{"compound": "bare amorphous Al2O3", "system": "reaction Ru(tmm)(CO)3 → Ru(tmm)(CO)2* + CO (Ru(tmm)(CO)3 = tricarbonyl(trimethylenemethane)ruthenium) at a full inhibitor layer of aniline (bound by aniline → C6H6N* + H*; 2.7 per nm²), 1.11 nm² cell", "method": "r2SCAN+rVV10", "remark": "an unconfirmed saddle; one patch of a glass that a learned potential made", "Ru–O distance between the reacting atoms in the transition state [Å]": 2.95, "Ru–C distance between the reacting atoms in the transition state [Å]": 3.21}
{"compound": "amorphous SiO2 with 4.1 OH per nm²", "system": "reaction [C6H6O3P]* + Ru(tmm)(CO)3 → [C6H6O3P]Ru(tmm)(CO)2* + CO (Ru(tmm)(CO)3 = tricarbonyl(trimethylenemethane)ruthenium) at a full inhibitor layer of phenylphosphonic acid (bound by PhPO3H2 + OH* → PC6H6O3* + H2O; 3.4 per nm²), 1.45 nm² cell", "method": "r2SCAN+rVV10", "remark": "an unconfirmed saddle; one patch of a glass that a learned potential made; the slab has a lower form", "Ru–O distance between the reacting atoms in the transition state [Å]": 2.94, "Ru–C distance between the reacting atoms in the transition state [Å]": 2.94}
{"compound": "clean Ru(0001)", "system": "reaction Ru(acac)3 → Ru(acac)2* + acac* (Ru(acac)3 = tris(acetylacetonato)ruthenium) at a full inhibitor layer of bis(dimethylamino)dimethylsilane (bound by SiMe2(NMe2)2 → SiC6H17N2* + ½ H2; 1.9 per nm²), less one molecule per cell,, 1.57 nm² surface unit cell", "method": "r2SCAN+rVV10", "reacting Ru-O distance at the transition state, shortest of 3 [Å]": 2.73, "longest reacting Ru–O bond distance in the transition-state structure, of 3 [Å]": 3.27, "transition-state Ru–Ru separation at the reaction centre [Å]": 2.76}
{"compound": "amorphous MoO3 with an OH density of 4.1 nm⁻², as a model of native Mo oxide", "system": "reaction Ru(tmm)(CO)3 → Ru(tmm)(CO)2* + CO (Ru(tmm)(CO)3 = tricarbonyl(trimethylenemethane)ruthenium) at a full inhibitor layer of butanethiol (bound by BuSH + OH* → C4H9S* + H2O; 4.1 per nm²), 1.46 nm² surface unit cell", "method": "r2SCAN+rVV10", "remark": "an unconfirmed saddle; one patch of a glass that a learned potential made", "Ru–O distance between the reacting atoms in the transition state [Å]": 2.70, "Ru–C distance between the reacting atoms in the transition state [Å]": 2.91}
{"compound": "bare TiN(100) surface", "system": "reaction [C6H6O3P]* + Ru(tmm)(CO)3 → [C6H6O3P]Ru(tmm)(CO)2* + CO (Ru(tmm)(CO)3 = tricarbonyl(trimethylenemethane)ruthenium) at a full inhibitor layer of phenylphosphonic acid (bound by PhPO3H2 → PC6H6O3* + ½ H2; 4.5 per nm²), less one molecule per cell,, 1.78 nm² surface unit cell", "method": "r2SCAN+rVV10", "Ru–O distance between the reacting atoms in the transition state [Å]": 2.61, "Ru–C distance between the reacting atoms in the transition state [Å]": 2.66}